DFT results

r2SCAN+SOC gives the (010) face of Ba4AuAg2 [C2/m] (12.0 Å film) a density of states within about 0.2 eV of the Fermi energy of 0.806 states/eV per atom.
GGA-PBEsol predicts that the (001) face of Ba4AgGe [C2/c] (6.2 Å film) has a density of states within about 0.2 eV of the Fermi energy of 0.828 states/eV per atom.
rev-vdW-DF2 predicts that the (010) face of HfMoN2 [Pnma] (4.5 Å film) has a density of states within about 0.2 eV of the Fermi energy of 0.581 states/eV per atom.
HSE predicts that the (110) face of Sc2FePt [P4/mmm] (9.0 Å film) has a density of states within about 0.2 eV of the Fermi energy of 0.379 states/eV per atom, a spin polarization ratio near the Fermi energy of 35.26 % and a maximum local spin moment of 3.188 μ_B.
GGA-PBEsol gives Ti3Nb2Ru5 [P2/m] a density of states within about 0.2 eV of the Fermi energy of 0.678 states/eV per atom, a G_Hill of 86.54 GPa, a VRH-averaged elastic modulus E of 232.1 GPa, a Poisson's ratio νH in the Hill approximation of 0.341, a polycrystalline longitudinal sound velocity of 6.153 km s⁻¹ and a transverse sound velocity vt of the polycrystalline aggregate of 3.025 km s⁻¹.
r²SCAN gives the (001) face of Ti3VC3 [Cmcm] (6.5 Å film) a density of states within about 0.2 eV of the Fermi energy of 0.463 states/eV per atom.
r²SCAN gives a thin (101)-oriented layer of Ca2LaAu2 (about 8 Å thick (on the ordered crystal's own axes), with Ba for the outermost Ca) a density of states within about 0.2 eV of the Fermi energy of 0.856 states/eV per atom.
GGA-PBEsol gives the (001) face of Ti4NiAl7 [Immm] (18.0 Å film) a density of states within about 0.2 eV of the Fermi energy of 0.658 states/eV per atom.
OFR2 predicts that a thin (001)-oriented layer of Mo2Pd3 (about 10 Å thick ({100} on the underlying cubic axes), with Ag for the outermost Pd) has a density of states within about 0.2 eV of the Fermi energy of 1.007 states/eV per atom.
HSE gives the (001) surface of Ti2TaNb8 [C2/m] (12.3 Å film) a density of states within about 0.2 eV of the Fermi energy of 1.059 states/eV per atom.
N12 gives a thin (001)-oriented layer of HfIn2 (about 13 Å thick, with Ga for the outermost In) a density of states within about 0.2 eV of the Fermi energy of 0.434 states/eV per atom.
r²SCAN gives Mn2Fe3Al3 [Immm] a density of states within about 0.2 eV of the Fermi energy of 0.525 states/eV per atom, a G_Hill of 149.3 GPa, a VRH-averaged elastic modulus E of 365.8 GPa, a Poisson's ratio νH in the Hill approximation of 0.225, a polycrystalline longitudinal sound velocity of 7.944 km s⁻¹ and a transverse sound velocity vt of the polycrystalline aggregate of 4.733 km s⁻¹.